Calculated properties

| compound | space group | system | method | Br–neighbour distance averaged over the 2 closest atoms [Å] | Cl–neighbour distance averaged over the 2 closest atoms [Å] |
|---|---|---|---|---|---|
| PdBrCl | Cc | 1 + 1 superlattice | rev-vdW-DF2 | 2.444 | 2.347 |